Simulation summary

r2SCAN meta-GGA predicts that an O atom (bonded to 1 In, 1 Ga and 2 Zn; 2.98 Å from the defect) at an O vacancy holding one H (charge -1; as H on metal; the missing O was bonded to 1 In and 2 Zn; nearest metals Zn at 1.9 Å, In at 2.2 Å, Zn at 2.4 Å, Ga at 3.0 Å and Zn at 3.5 Å) in amorphous InGaZnO4 (remark: such values missed their lab check; a learned potential made the glass; metals trap two of the electrons, and in HSE06 such forms are almost never as stable as charge +1) has an electric quadrupole coupling constant C_Q of the O-17 nucleus of 3.37 MHz and an asymmetry parameter of the nuclear quadrupole interaction of 0.34.
LAK on r2SCAN geometries gives an O atom (bonded to 2 In and 2 Zn; 3.97 Å from the defect) at an O vacancy (charge 0; the missing O was bonded to 1 Ga and 3 Zn; nearest metals Zn at 1.5 Å, Ga at 1.5 Å, Zn at 2.0 Å, Zn at 2.3 Å and Zn at 3.4 Å) in amorphous In-Ga-Zn oxide (In:Ga:Zn = 1:3:6) (remark: such values missed their lab check; a learned potential made the glass) an electric quadrupole coupling constant C_Q of the O-17 nucleus of -2.22 MHz.
r2SCAN+rVV10//rev-vdW-DF2 predicts that the dissociation of SiH2OC(CH3)(CHC(CH3)(O))* into acac* and SiH2* on Si-terminated PtSi(011) (b < a < c setting) (acac: acetylacetonate) (remark: not checked against measurements) has a Δ_rE for separately adsorbed species of 0.39 eV.
r2SCAN+rVV10 gives an As substitutional on Ge in α-GeSe a Bader charge on As for defect charge state q = +1 of 0.57 e and a Bader charge on As for defect charge state q = -1 of 0.17 e.
r2SCAN meta-GGA gives an extra Li atom in amorphous GeO2 (charge +1, mean over cells) (remark: a learned potential made the glass) a Bader charge on the lithium (Li) atom before migration of 0.93 e, a total magnetisation at the starting point of the migration path of 0 μB, a nearest-neighbor distance of Li in the initial state of migration of 1.98 angstrom and a distortion energy of the amorphous matrix in the initial state of migration of 0.47 eV.
r2SCAN+rVV10 predicts that the (110) surface of zinc blende (F-43m) AlN (with water at a chemical potential of -1.0 eV from a free molecule's energy at 0 K, lowest termination found) (remark: not checked against measurements) has a water coverage of 9.3 H2O per nm².
ωB97M-V//ωB97X-D3(BJ) predicts that the gas-phase dissociation Zn(Me-amd)2⁺ → Zn(Me-amd) + Me-amd⁺ (rearranged) (Me-amd: N,N'-dimethylacetamidinato) (remark: not checked against measurements) has a reaction energy for dissociation at 0 K of 4.95 eV.
RPBE predicts that Ir (Fm-3m) (sheared along [-1-12] on (111), cell otherwise free to relax) has a Cauchy shear stress τ under 1.4% shear deformation of 2.70 GPa, a Cauchy shear stress τ under 3.5% shear deformation of 6.87 GPa, a Cauchy shear stress τ under 7% shear deformation of 13.8 GPa, a Cauchy shear stress τ under 10.5% shear deformation of 19.9 GPa and a Cauchy shear stress τ under 14% shear deformation of 24.6 GPa.
DFT (PBEsol) predicts that aluminum-on-zirconium-site plus zirconium monovacancy pair in intermetallic ZrAl (Cmcm) (remark: the same calculation in r2SCAN missed its lab check on diffusion in compounds; its lowest form is Al vacancy plus 2 × Al on Zr's site) has an effective formation energy at 300 °C and exact stoichiometry of 3.65 eV.
r2SCAN+rVV10 gives the band of the rock of CH3 bonded to N (the 3rd highest in wavenumber of 3 such; 2 modes per cell) at the reacting site after the step O-H* + Mo(NtBu)2(NMe2)2 → O-Mo(NtBu)2(NMe2)* + HNMe2 on α-cristobalite SiO2(101) surface with 4.9 single silanol groups per nm² (cell area 1.6 nm²) (remark: such values missed their lab check in r2SCAN+rVV10; the product may have lower forms) an intensity-weighted band centre (harmonic) of 1066 cm⁻¹ and a harmonic band position after H → D exchange of 827 cm⁻¹.
ωB97X-D3(BJ) gives the transition state of the gas-phase ligand exchange Rh(C2H4)2Cp + Al(CH3)3 → Rh(C2H4)2(CH3) + Al(CH3)2Cp (singlet PES, step 1/2) an Al–C distance (bond formed in the reaction) of 2.39 angstrom and a MBO of the Al–C bond that forms in the reaction of 0.40.
r2SCAN+rVV10 gives pseudomorphic Zn/Al(111) (remark: this method missed its lab check on wetting) a ΔE per atom for adding monolayer 1 from unstrained bulk metal (< 0 for wetting) of 0.00 eV, a ΔE per atom for adding monolayer 2 from unstrained bulk metal of 0.05 eV, a ΔE per atom for adding monolayer 3 from unstrained bulk metal of 0.02 eV, a γ(1 ML/substrate) − γ(bare substrate), with μ_metal = E_bulk of 0.01 J m-2, a binding energy per atom of the first monolayer relative to free atoms (positive = bound) of 1.68 eV and an E_buried − E_overlayer per film atom, for the first monolayer under the top substrate layer of 0.07 eV.